{"formula": "clean amorphous HfO₂", "case": "reaction Mo(PhEt)2 → Mo(PhEt)* + PhEt (Mo(PhEt)2 = bis(ethylbenzene)molybdenum), 1.19 nm² supercell", "xc": "HSE06-D3(BJ)//r2SCAN+rVV10", "remark": "not checked against measurements; its electronic state is in doubt; one patch of a glass that a learned potential made", "ΔE, separated reactants → separated products [eV]": -1.02}
{"formula": "bare W(110) surface", "case": "reaction ZrCl4 → ZrCl3* + Cl* at a full inhibitor layer of aniline (bound by aniline → C6H6N* + ½ H2; 2.7 per nm²), 1.48 nm² supercell", "xc": "optB88-vdW//r2SCAN+rVV10", "remark": "not checked against measurements", "reaction energy to the adsorbed products, relative to the separated reactants [eV]": -1.12}
{"formula": "OH-terminated amorphous SiO₂ (4.1 OH nm⁻²)", "case": "reaction [C8H17O3P]H* + MoCl5 → [C8H17O3P]MoCl4* + HCl at a full inhibitor layer of octylphosphonic acid (bound by OctPO3H2 + OH* → PC8H18O3* + H2O; 4.1 per nm²), 1.45 nm² supercell", "xc": "optB88-vdW//r2SCAN+rVV10", "remark": "not checked against measurements; one patch of a glass that a learned potential made; the slab has a lower form", "reaction energy to the adsorbed products, relative to the separated reactants [eV]": 0.77, "ΔE, separated reactants → separated products [eV]": -0.18}
{"formula": "amorphous MoO3 with 4.1 OH per nm² (a model of molybdenum's native oxide)", "case": "reaction BuPO3H2* → BuPO3H2 at a full inhibitor layer of butylphosphonic acid (bound by BuPO3H2 + OH* → PC4H10O3* + H2O; 3.4 per nm²), 1.46 nm² cell", "xc": "r2SCAN+rVV10", "remark": "this method missed its lab check on layers' densities and losses; one patch of a glass that a learned potential made", "overall reaction energy to the desorbed, non-interacting products [eV]": 2.48}
{"formula": "hydroxylated monoclinic ZrO2(-111), with 4.5 bridging OH per nm², carrying the product of O-H* + Mo(NMe2)4 → O-Mo(NMe2)3* + HNMe2", "case": "reaction Mo(NMe2)3* + H2 → MoH(NMe2)2* + HNMe2 (with further changes of bonds), 1.33 nm² supercell", "xc": "ωB97M-V//r2SCAN+rVV10", "remark": "not checked against measurements; other bonds change too; the precursor's own reaction is doubtful", "ΔE, separated reactants → separated products [eV]": 0.88}
{"formula": "wurtzite-structure (B4) CoO(0001) with 5.7 bridging OH per nm², standing in for the native oxide of cobalt", "case": "reaction C4H9O3P* + H* → C4H10 + O3P* at a full inhibitor layer of butylphosphonic acid (bound by BuPO3H2 → PC4H10O3* + H*; 2.8 per nm²), 1.40 nm² supercell", "xc": "HSE06-D3(BJ)//r2SCAN+rVV10", "remark": "r2SCAN+rVV10 missed its lab check on layers' densities and losses; a product that is written as adsorbed lies loose; its electronic state is in doubt; other bonds change too", "reaction energy ΔE, products in the adsorbed state [eV]": 3.61, "overall reaction energy to the desorbed, non-interacting products [eV]": 4.14, "by-product desorption energy [eV]": 0.53}
{"formula": "Cu2O(100) with 5.6 bridging OH per nm² (a model of copper's native oxide), carrying the product of O-H* + RuCpEt(CO)2 → O-RuEt(CO)2* + CpH", "case": "reaction RuEt(CO)2* + H2 → RuH(CO)2* + C2H6, 1.43 nm² supercell", "xc": "rev-vdW-DF2//r2SCAN+rVV10", "remark": "not checked against measurements; the precursor's own reaction is doubtful", "ΔE, separated reactants → separated products [eV]": 0.57, "ΔEr for non-interacting reactants going to non-interacting products, with the surface annealed [eV]": -0.45}
{"formula": "Si(100)-(2×1) with one Si–NH₂ and one Si–H per dimer and all Si–NH₂ sites along the same edge of the row", "case": "reaction N-H* + MoCl5 → N-MoCl4* + HCl, 1.18 nm² supercell", "xc": "optB88-vdW//r2SCAN+rVV10", "remark": "not checked against measurements; other bonds change too", "ΔE, separated reactants → separated products [eV]": -0.65}